Computed values

Task: estimate the TASK result for Ti-site Sb (SbTi) in ordered Hf$_{0.5}$Ti$_{0.5}$Se$_{1.5}$Te$_{0.5}$ (P2$_{1}$/m) (sublattice concentration 1/4) (remark: doubtful: the average over energy may be far from the value at the Fermi level itself, and can even change the other way).
Answer: density of states within about 0.4 eV of the Fermi level 0.159 states/eV per atom

Q: What does PBEsol give for a neutral vacant Zn site (VZn) in SrRuZnP (P4/nmm) (simulation box of 32 atoms)?
A: The density of states within about 0.4 eV of the Fermi level is 0.485 states/eV per atom.

Task: estimate the HSE06 result for CuZnAs (F$\bar{4}$3m).
Answer: density of states within about 0.4 eV of the Fermi level 0.180 states/eV per atom

Task: estimate the LDA result for VBr$_{2}$I (Cmcm).
Answer: density of states within about 0.4 eV of the Fermi level 0.675 states/eV per atom, spin polarisation near the Fermi level 83.84 % and largest spin moment on one atom 2.036 μB

Task: estimate the HSE06 result for a neutral Bi interstitial in Pd8In2Bi (P4/mmm) (33-atom cell).
Answer: density of states within about 0.4 eV of the Fermi level 0.270 states/eV per atom

Task: estimate the rev-vdW-DF2 result for a neutral Sn antisite on the Pd site (SnPd) (11-fold site) in Pd$_{5}$SnSe (P4/mmm) (simulation box of 28 atoms).
Answer: density of states within about 0.4 eV of the Fermi level 0.526 states/eV per atom

Task: estimate the PBEsol result for a neutral Ni antisite on the Ga site (NiGa) (site 2 of 3) in Ni$_{4}$AuGa$_{3}$ (P4/mmm) (simulation box of 32 atoms).
Answer: density of states within about 0.4 eV of the Fermi level 0.581 states/eV per atom

Q: What does PBEsol give for Co$_{5}$GaBC (Imm2)?
A: The density of states within about 0.4 eV of the Fermi level is 0.877 states/eV per atom, the spin polarisation near the Fermi level is -24.92 %, the shear modulus (Hill average) is 101.9 GPa, the Young's modulus (Hill average) is 268.4 GPa, the largest spin moment on one atom is 1.310 μB and the energy of mixing from Co5GaB2 and Co5GaC2 in the Immm structure is -1.911 meV/atom.

Q: What does r2SCAN give for O substituting for N (site 6 of 8) in HfZr2Ti5N8 (R3m) (12.5% O)?
A: The density of states within about 0.4 eV of the Fermi level is 0.401 states/eV per atom.

Q: What does PBEsol give for ordered Hf$_{3}$In$_{0.5}$Al$_{0.5}$ (P4/mmm)?
A: The density of states within about 0.4 eV of the Fermi level is 0.796 states/eV per atom.

Q: What does HSE06 give for a neutral vacant Mo site (VMo) (site 3 of 3) in Mo$_{3}$Rh$_{5}$ (Amm2) (simulation box of 32 atoms)?
A: The density of states within about 0.4 eV of the Fermi level is 0.596 states/eV per atom.

Task: estimate the LDA result for AgCu$_{3}$Zn$_{4}$ (P4/mmm).
Answer: density of states within about 0.4 eV of the Fermi level 0.253 states/eV per atom

Q: What does v2-sregTM give for Ir2Si (Pnma)?
A: The density of states within about 0.4 eV of the Fermi level is 0.478 states/eV per atom.

Task: estimate the PBEsol result for Ru substituting for Au in A15 Ta3Au (Pm-3n) (1 in 8).
Answer: density of states within about 0.4 eV of the Fermi level 1.017 states/eV per atom

Task: estimate the HSE06 result for a neutral Se antisite on the Te site (SeTe) in ZrPtSe$_{2}$Te$_{2}$ (P$\bar{3}$m1) (simulation box of 24 atoms).
Answer: density of states within about 0.4 eV of the Fermi level 0.189 states/eV per atom

Task: estimate the MGGAC result for MgZr$_{3}$C$_{2}$ (P6$_{3}$/mmc).
Answer: density of states within about 0.4 eV of the Fermi level 0.466 states/eV per atom

Task: estimate the HISS+SOC result for a neutral vacant Mo site (VMo) in ZrWMo$_{2}$S$_{8}$ (P$\bar{6}$m2) (simulation box of 36 atoms).
Answer: density of states within about 0.4 eV of the Fermi level 0.100 states/eV per atom

Q: What does r²SCAN+SOC give for Mo-site Nb (NbMo) in beta-Mn-type Mo$_{3}$Al$_{2}$C (sublattice concentration 1/12) (remark: doubtful: the cells may differ in a second way, such as a distortion that only some of them made, so their differences needn't come from the stated change)?
A: The density of states within about 0.4 eV of the Fermi level is 0.578 states/eV per atom.

Task: estimate the PBEsol result for Ag5Cu4 (R3).
Answer: density of states within about 0.4 eV of the Fermi level 0.287 states/eV per atom

Task: estimate the LDA result for HfZr$_{2}$S$_{2}$Te$_{3}$Se (Cm).
Answer: density of states within about 0.4 eV of the Fermi level 0.251 states/eV per atom

Q: What does HSE06 give for Fe$_{5}$CoRh$_{2}$ (I4/mmm)?
A: The density of states within about 0.4 eV of the Fermi level is 0.175 states/eV per atom, the spin polarisation near the Fermi level is -3.95 % and the largest spin moment on one atom is 3.372 μB.

Q: What does r²SCAN-L give for MnFe$_{2}$Co$_{9}$ (P4/mmm)?
A: The density of states within about 0.4 eV of the Fermi level is 0.945 states/eV per atom, the spin polarisation near the Fermi level is -64.32 % and the largest spin moment on one atom is 3.393 μB.

Q: What does OFR2 give for a neutral vacant Mo site (VMo) in ZrMoO$_{4}$ (Cmmm) (simulation box of 24 atoms)?
A: The density of states within about 0.4 eV of the Fermi level is 0.191 states/eV per atom, the spin polarisation near the Fermi level is 61.76 %, the net spin moment of the cell is 2 μB and the largest spin moment on one atom is 1.450 μB.

Task: estimate the HSE06 result for a neutral vacant Ga site (VGa) (site 3 of 3) in HfRh$_{4}$Ga$_{3}$ (P4/mmm) (simulation box of 32 atoms).
Answer: density of states within about 0.4 eV of the Fermi level 0.221 states/eV per atom

Task: estimate the HSE12s result for CaTl$_{3}$ (Pm$\bar{3}$m).
Answer: density of states within about 0.4 eV of the Fermi level 0.458 states/eV per atom

Q: What does HSE06 give for a neutral Ru antisite on the Al site (RuAl) (14-fold site) in RuRh$_{2}$Al$_{3}$ (P4/mmm) (simulation box of 24 atoms) (remark: doubtful: a missing or small moment may come from starting with too little spin, or none)?
A: The density of states within about 0.4 eV of the Fermi level is 0.244 states/eV per atom.

Q: What does LAK give for Mg-site Ca (CaMg) in MgRh$_{2}$ (Fd$\bar{3}$m) (sublattice concentration 1/8)?
A: The density of states within about 0.4 eV of the Fermi level is 0.841 states/eV per atom.

Q: What does HSE06 give for Ta substituting for Nb (site 3 of 3) in Nb3WV2C6 (Pm) (1 in 6)?
A: The density of states within about 0.4 eV of the Fermi level is 0.291 states/eV per atom.

Task: estimate the GAM result for NiIn$_{3}$ (P4$_{2}$/mnm).
Answer: density of states within about 0.4 eV of the Fermi level 0.447 states/eV per atom

Q: What does r²SCAN+D3(BJ) give for HfTaSe$_{3}$Te (P3m1)?
A: The density of states within about 0.4 eV of the Fermi level is 0.355 states/eV per atom.

Task: estimate the PBEsol result for a neutral Cu antisite on the Al site (CuAl) (14-fold site) in YbCu$_{4}$Al$_{8}$ (Immm) (simulation box of 26 atoms) (remark: doubtful: it relaxed to a cell whose proportions differ from the given one's by over 8%).
Answer: density of states within about 0.4 eV of the Fermi level 0.677 states/eV per atom

Task: estimate the HSE06 result for a neutral Zn antisite on the Si site (ZnSi) in LaZn$_{3}$Si (I4mm) (simulation box of 25 atoms).
Answer: density of states within about 0.4 eV of the Fermi level 0.295 states/eV per atom